DFT results

Compound	Symmetry	Functional	Remark	Result
Mg3BN3	P63/mmc	DFT-r2SCAN	-	computed least direct gap 1.83 eV
Tl<sub>2</sub>Ba<sub>2</sub>CaNi<sub>2</sub>O<sub>8</sub>	I4/mmm	DFT-r2SCAN	-	formation energy -1.75 eV/atom
Ti<sub>2</sub>TaMnOs<sub>4</sub>	I4/mmm	DFT-r2SCAN	-	magnetic moment 0.47 μB/atom
CrVMoO<sub>6</sub>	C2/m	DFT-r2SCAN	the magnetic order is undecided	magnetic moment 0.11 μB/atom
MnSO4	I-42m	r2SCAN+U	-	computed least direct gap 5.28 eV
AcBiPo	I4/mmm	DFT-r2SCAN	-	magnetic moment 0.00 μB/atom
KSH	P2<sub>1</sub>/m	r2SCANh	-	magnetic moment 0.00 μB/atom
BaCu<sub>5</sub>Sb<sub>3</sub>	Cmcm	DFT-r2SCAN	-	volume 20.3 Å³/atom